Simulation summary

As1 Sb2 Te1 in #10, P2/m site ordering, fraction of unlike pairs = 67% / r2SCAN (remark: doubtful) / DOS near E_F (about ±0.4 eV) 0.539 states/eV per atom / relative energy vs. R-3m ordering 58.95 meV per atom
Mn-Ni-Mg compound Mn2NiMg3 in #123 / LAK (remark: doubtful: it includes the strain energy of another functional's geometry) / formation enthalpy 0.1 eV atom⁻¹
Co-Ni-Ag-Al compound CoNiAgAl3 in #139, I4/mmm site ordering, fraction of unlike pairs = 80% / r2SCAN / average volume per atom 13 Å³ per atom
scheelite-type SrZnF4 / optB88-vdW (remark: doubtful: it includes the strain energy of another functional's geometry) / formation enthalpy -3.5 eV atom⁻¹